Crystal; Space group; Case; Functional; Result
Lu3ScS8; P1; on the lattice of YLu3S8; DSH; calculated lowest direct bandgap 3.384 eV
TiTaGe2As2; P4mm, #99; -; r²SCAN; calculated band gap 0.0 eV